{"compound": "MgCd₂O₃", "space_group": "P3̄m1, trigonal", "system": "300 K", "method": "r2SCAN", "size of cubic forces relative to harmonic forces in per cent for classical thermal motion": 19, "% of heat-carrying phonon scattering from 4ph processes": 7, "percentage contribution of tunneling to thermal conductivity": 7}
{"compound": "GeS", "space_group": "P2₁/m, monoclinic", "system": "300 K", "method": "r2SCAN+rVV10", "size of cubic forces relative to harmonic forces in per cent for classical thermal motion": 19, "% of heat-carrying phonon scattering from 4ph processes": 7, "percentage contribution of tunneling to thermal conductivity": 2}
{"compound": "NaFeGe₂O₆ pyroxene", "system": "300 K", "method": "r2SCAN+U", "size of cubic forces relative to harmonic forces in per cent for classical thermal motion": 15, "% of heat-carrying phonon scattering from 4ph processes": 15, "percentage contribution of tunneling to thermal conductivity": 16}
{"compound": "CrB-type YSi", "system": "600 K", "method": "r2SCAN", "size of cubic forces relative to harmonic forces in per cent for classical thermal motion": 22, "% of heat-carrying phonon scattering from 4ph processes": 6, "percentage contribution of tunneling to thermal conductivity": 1}
{"compound": "Ba3Ir2O9", "space_group": "R-3c", "system": "at 300 K", "method": "r2SCAN", "size of cubic forces relative to harmonic forces in per cent for classical thermal motion": 17, "% of heat-carrying phonon scattering from 4ph processes": 11, "percentage contribution of tunneling to thermal conductivity": 11}
{"compound": "LuSBr", "space_group": "Pmmn", "system": "at 300 K", "method": "r2SCAN+rVV10", "size of cubic forces relative to harmonic forces in per cent for classical thermal motion": 19, "% of heat-carrying phonon scattering from 4ph processes": 18, "percentage contribution of tunneling to thermal conductivity": 2}
{"compound": "MnScAlS4", "space_group": "Imma", "system": "at 600 K", "method": "r2SCAN", "size of cubic forces relative to harmonic forces in per cent for classical thermal motion": 27, "% of heat-carrying phonon scattering from 4ph processes": 17, "percentage contribution of tunneling to thermal conductivity": 15}
{"compound": "Mg(VO)₂(PO₄)₂", "space_group": "C2/m, monoclinic", "system": "600 K", "method": "r2SCAN+U", "size of cubic forces relative to harmonic forces in per cent for classical thermal motion": 19, "% of heat-carrying phonon scattering from 4ph processes": 25, "percentage contribution of tunneling to thermal conductivity": 15}
{"compound": "MgS", "space_group": "P63mc", "system": "at 300 K", "method": "r2SCAN", "size of cubic forces relative to harmonic forces in per cent for classical thermal motion": 21, "% of heat-carrying phonon scattering from 4ph processes": 11, "percentage contribution of tunneling to thermal conductivity": 2}
{"compound": "Sr₃YbRhO₆", "space_group": "R3̄c, rhombohedral", "system": "600 K", "method": "r2SCAN", "size of cubic forces relative to harmonic forces in per cent for classical thermal motion": 20, "% of heat-carrying phonon scattering from 4ph processes": 8, "percentage contribution of tunneling to thermal conductivity": 18}
{"compound": "stibnite Sb₂S₃", "space_group": "Pnma, orthorhombic", "system": "300 K", "method": "r2SCAN+rVV10", "size of cubic forces relative to harmonic forces in per cent for classical thermal motion": 17, "% of heat-carrying phonon scattering from 4ph processes": 13, "percentage contribution of tunneling to thermal conductivity": 18}
{"compound": "KSmP2S6", "space_group": "P21", "system": "at 600 K", "method": "r2SCAN", "size of cubic forces relative to harmonic forces in per cent for classical thermal motion": 23, "% of heat-carrying phonon scattering from 4ph processes": 13, "percentage contribution of tunneling to thermal conductivity": 29}